{"compound": "MgTiAs2O8", "space_group": "Cmm2", "method": "DD-r²SCANH with spin-orbit coupling", "excess of the least direct gap over the band gap by DD-r2SCANH [eV]": 0.07}
{"compound": "LiYMgWN4", "space_group": "I-4", "method": "DD-r²SCANH with spin-orbit coupling", "excess of the least direct gap over the band gap by DD-r2SCANH [eV]": 0.05}
{"compound": "Ti3Fe4SiTe2", "space_group": "P3m1", "method": "DD-r²SCANH with spin-orbit coupling", "excess of the least direct gap over the band gap by DD-r2SCANH [eV]": 0.07}
{"compound": "Be3Sn2P4Se", "space_group": "P222", "method": "DD-r²SCANH with spin-orbit coupling", "excess of the least direct gap over the band gap by DD-r2SCANH [eV]": 0.00}
{"compound": "Na2ZnTiS4", "space_group": "I-4", "method": "DD-r²SCANH with spin-orbit coupling", "excess of the least direct gap over the band gap by DD-r2SCANH [eV]": 0.33}
{"compound": "ZrSe3", "space_group": "P21/m", "method": "DD-r²SCANH with spin-orbit coupling", "excess of the least direct gap over the band gap by DD-r2SCANH [eV]": 0.32}
{"compound": "ZrTiO4", "space_group": "P2/c", "method": "DD-r²SCANH with spin-orbit coupling", "excess of the least direct gap over the band gap by DD-r2SCANH [eV]": 0.36}
{"compound": "BiHgSbS4", "space_group": "C2/m", "method": "DD-r²SCANH with spin-orbit coupling", "excess of the least direct gap over the band gap by DD-r2SCANH [eV]": 0.00}
{"compound": "ZnSiSe3", "space_group": "Cm", "method": "DD-r²SCANH with spin-orbit coupling", "excess of the least direct gap over the band gap by DD-r2SCANH [eV]": 0.02}
{"compound": "ZnAl2SnN4", "space_group": "I-4", "method": "DD-r²SCANH with spin-orbit coupling", "excess of the least direct gap over the band gap by DD-r2SCANH [eV]": 0.00}
{"compound": "CdGa6As4Se4", "space_group": "P-42m", "method": "DD-r²SCANH with spin-orbit coupling", "excess of the least direct gap over the band gap by DD-r2SCANH [eV]": 0.00}
{"compound": "CsGaBr4", "space_group": "Pnma", "method": "DD-r²SCANH with spin-orbit coupling", "excess of the least direct gap over the band gap by DD-r2SCANH [eV]": 0.00}
{"compound": "HgHfF6", "space_group": "R-3", "method": "DD-r²SCANH with spin-orbit coupling", "excess of the least direct gap over the band gap by DD-r2SCANH [eV]": 0.62}
{"compound": "AgAl2AsTe2", "space_group": "I-4m2", "method": "DD-r²SCANH with spin-orbit coupling", "excess of the least direct gap over the band gap by DD-r2SCANH [eV]": 0.00}
{"compound": "ZnAlON", "space_group": "P3m1", "method": "DD-r²SCANH with spin-orbit coupling", "excess of the least direct gap over the band gap by DD-r2SCANH [eV]": 0.00}
{"compound": "GaSbSeS2", "space_group": "Cmc21", "method": "DD-r²SCANH with spin-orbit coupling", "excess of the least direct gap over the band gap by DD-r2SCANH [eV]": 0.04}
{"compound": "SrZn2F6", "space_group": "P-31m", "method": "DD-r²SCANH with spin-orbit coupling", "excess of the least direct gap over the band gap by DD-r2SCANH [eV]": 0.23}
{"compound": "Cd2GaAlSb2Te2", "space_group": "Pm", "method": "DD-r²SCANH with spin-orbit coupling", "excess of the least direct gap over the band gap by DD-r2SCANH [eV]": 0.00}
{"compound": "MnAlSi", "space_group": "I4mm", "method": "DD-r²SCANH", "excess of the least direct gap over the band gap by DD-r2SCANH [eV]": 0.27}
{"compound": "NaTaO3", "space_group": "R-3c", "method": "DD-r²SCANH with spin-orbit coupling", "excess of the least direct gap over the band gap by DD-r2SCANH [eV]": 0.02}
{"compound": "InGa2N3", "space_group": "Cc", "method": "DD-r²SCANH with spin-orbit coupling", "excess of the least direct gap over the band gap by DD-r2SCANH [eV]": 0.00}
{"compound": "MgAlAsSe", "space_group": "R3m", "method": "DD-r²SCANH with spin-orbit coupling", "excess of the least direct gap over the band gap by DD-r2SCANH [eV]": 0.08}
{"compound": "ZnTe", "space_group": "P6422", "method": "DD-r²SCANH with spin-orbit coupling", "excess of the least direct gap over the band gap by DD-r2SCANH [eV]": 0.03}
{"compound": "chalcopyrite CuAlTe2", "method": "DD-r²SCANH with spin-orbit coupling", "excess of the least direct gap over the band gap by DD-r2SCANH [eV]": 0.02}